First-principles data

- Sr₁₆Cu₈O₂₃ (space group P1̄): r2SCAN+U (remark: not an altermagnet) spin polarisation of a current along its best direction 0.00 %, largest altermagnetic splitting 0.00 eV, mean altermagnetic splitting 0.000 eV
- PbCu6O8 (space group Fm-3m): r2SCAN spin polarisation of a current along its best direction 0.00 %, largest altermagnetic splitting 0.00 eV, mean altermagnetic splitting 0.000 eV, lead of the best altermagnetic order over the best other -0.9 meV per magnetic atom
- DyCrGeO₅ (space group Pbam): r2SCAN+U spin polarisation of a current along its best direction 0.00 %, largest altermagnetic splitting 0.00 eV, mean altermagnetic splitting 0.000 eV, lead of the best altermagnetic order over the best other -33.1 meV per magnetic atom
- MgV₃Si₂O₈ (space group C2/c): r2SCAN+U (remark: not an altermagnet) spin polarisation of a current along its best direction 0.00 %, largest altermagnetic splitting 0.00 eV, mean altermagnetic splitting 0.000 eV
- CeHSe (space group I41md): r2SCAN (remark: not an altermagnet) spin polarisation of a current along its best direction 0.00 %, largest altermagnetic splitting 0.00 eV, mean altermagnetic splitting 0.000 eV
- Cu₃SiO₄ (space group I4̄2m): r2SCAN+U (remark: not an altermagnet) spin polarisation of a current along its best direction 0.00 %, largest altermagnetic splitting 0.00 eV, mean altermagnetic splitting 0.000 eV
- TiTcO4 (space group Pnc2): r2SCAN (remark: not an altermagnet) spin polarisation of a current along its best direction 0.00 %, largest altermagnetic splitting 0.00 eV, mean altermagnetic splitting 0.000 eV
- Gd2Mo3O12 (space group C2/c): r2SCAN (remark: not an altermagnet, but too close in energy to one to be ranked) spin polarisation of a current along its best direction 0.00 %, largest altermagnetic splitting 0.00 eV, mean altermagnetic splitting 0.000 eV
- Sr₂Bi₂NiMnGe₂O₁₂ (space group Cc): r2SCAN (remark: not an altermagnet) spin polarisation of a current along its best direction 0.00 %, largest altermagnetic splitting 0.00 eV, mean altermagnetic splitting 0.000 eV
- DyV₈O₁₂ (space group C2/c): r2SCAN+U spin polarisation of a current along its best direction 0.00 %, largest altermagnetic splitting 0.00 eV, mean altermagnetic splitting 0.000 eV, lead of the best altermagnetic order over the best other -1.7 meV per magnetic atom
- Mn5Co2Al (space group Pmn21): r2SCAN spin polarisation of a current along its best direction 82 %, largest altermagnetic splitting 0.47 eV, mean altermagnetic splitting 0.044 eV, lead of the best altermagnetic order over the best other 52.2 meV per magnetic atom
- NiV₂O₅ (space group C2/c): r2SCAN+U (remark: not an altermagnet) spin polarisation of a current along its best direction 0.00 %, largest altermagnetic splitting 0.00 eV, mean altermagnetic splitting 0.000 eV
- NiMn₂Sb₂O₁₀ (space group P4₂/mnm): r2SCAN+U (remark: not an altermagnet) spin polarisation of a current along its best direction 0.00 %, largest altermagnetic splitting 0.00 eV, mean altermagnetic splitting 0.000 eV
- Ba₂Sr₂MnFeTa₂O₁₂ (space group C2/m): r2SCAN (remark: not an altermagnet) spin polarisation of a current along its best direction 0.00 %, largest altermagnetic splitting 0.00 eV, mean altermagnetic splitting 0.000 eV
- MnFe₂IrB₂ (space group I4₁md): r2SCAN spin polarisation of a current along its best direction 40 %, largest altermagnetic splitting 0.67 eV, mean altermagnetic splitting 0.127 eV, lead of the best altermagnetic order over the best other 9.6 meV per magnetic atom
- Sc₃MoN₄ (space group P2/c): r2SCAN (remark: not an altermagnet) spin polarisation of a current along its best direction 0.00 %, largest altermagnetic splitting 0.00 eV, mean altermagnetic splitting 0.000 eV
- LiTi₂O₄ (space group Imma): r2SCAN+U (remark: not an altermagnet) spin polarisation of a current along its best direction 0.00 %, largest altermagnetic splitting 0.00 eV, mean altermagnetic splitting 0.000 eV
- YCrSbO6 (space group P-31c): r2SCAN+U (remark: not an altermagnet) spin polarisation of a current along its best direction 0.00 %, largest altermagnetic splitting 0.00 eV, mean altermagnetic splitting 0.000 eV
- FeVO₄ (space group P4̄2₁m): r2SCAN+U spin polarisation of a current along its best direction 0.00 %, largest altermagnetic splitting 0.00 eV, mean altermagnetic splitting 0.000 eV, lead of the best altermagnetic order over the best other -5.1 meV per magnetic atom
- CrVO₄ (space group Pmn2₁): r2SCAN+U (remark: not an altermagnet) spin polarisation of a current along its best direction 0.00 %, largest altermagnetic splitting 0.00 eV, mean altermagnetic splitting 0.000 eV
- FeMoO₄ (space group P4̄2₁m): r2SCAN+U (remark: not an altermagnet) spin polarisation of a current along its best direction 0.00 %, largest altermagnetic splitting 0.00 eV, mean altermagnetic splitting 0.000 eV
- K₄AgCuSiF₁₂ (space group Immm): r2SCAN+U+rVV10 (remark: not an altermagnet) spin polarisation of a current along its best direction 0.00 %, largest altermagnetic splitting 0.00 eV, mean altermagnetic splitting 0.000 eV
- Mn₂CrS₃ (space group C2/c): r2SCAN spin polarisation of a current along its best direction 9 %, largest altermagnetic splitting 0.68 eV, mean altermagnetic splitting 0.226 eV, lead of the best altermagnetic order over the best other 12.4 meV per magnetic atom
- Nb3Co5B2 (space group P4/mbm): r2SCAN spin polarisation of a current along its best direction 0.00 %, largest altermagnetic splitting 0.00 eV, mean altermagnetic splitting 0.000 eV, lead of the best altermagnetic order over the best other -57.1 meV per magnetic atom